Calculated properties

DFT-r2SCAN predicts that a (1 0 0) slab of orthorhombic C4 Re1 Sc3 (Immm) has a surface energy of 2.37 J/m2.
DFT-r2SCAN predicts that the (230) surface of MgZn3O4 (Pmn21) has a surface energy of 1.23 J/m2.
DFT-r2SCAN gives a (3 1 2) slab of tetragonal Be4 Te5 Zn1 (I-4) a surface energy of 0.41 J/m2.
DFT-r2SCAN predicts that a (3 1 0) slab of orthorhombic Co1 Ni2 (Cmcm) has a surface energy of 2.36 J/m2.
DFT-r2SCAN gives a (0 1 0) slab of monoclinic Ba1 Cu1 Ge1 (C2/m) a surface energy of 0.65 J/m2.
r²SCAN+rVV10 predicts that a (0 2 1) slab of orthorhombic TlAsO4 (thallic arsenate) (Cmcm) has a surface energy of 0.88 J/m2.
r²SCAN+rVV10 predicts that a (2 0 1) slab of monoclinic Cu1 Li1 Lu2 Se4 (Pm) has a surface energy of 0.58 J/m2.
DFT-r2SCAN predicts that a (1 1 1) slab of half-Heusler HfRhSb (remark: may be polar) has a surface energy of 1.91 J/m2.
r²SCAN+rVV10 predicts that a (0 0 1) slab of monoclinic Bi1 Pb2 Te4 (C2/m) has a surface energy of 0.24 J/m2.
DFT-PBEsol gives the (110) surface of TaNi2Ru (Cmcm) (no spin) a surface energy of 2.89 J/m2.
r²SCAN+U predicts that a (5 1 0) slab of orthorhombic Cu1 Mg4 O5 (Pnnm) has a surface energy of 0.99 J/m2.
DFT-r2SCAN gives a (1 1 0) slab of triclinic Bi23 Ir1 O36 (P1) a surface energy of 0.32 J/m2.
r²SCAN+D4 predicts that a (0001) slab of 1T-tantalum(IV) selenide has a surface energy of 0.16 J/m2.
DFT-r2SCAN gives a (1 7 0) slab of orthorhombic Ba3 N1 Pt1 (Cmcm) (remark: perhaps lowered by a distortion) a surface energy of 0.27 J/m2.
DFT-r2SCAN predicts that a (0 1 0) slab of orthorhombic K2 Se2 Zn1 (Ibam) has a surface energy of 0.20 J/m2.
r²SCAN+rVV10 gives a (01-11) slab of trigonal BiSe2 (bismuth diselenide) (P-3m1) a surface energy of 0.27 J/m2.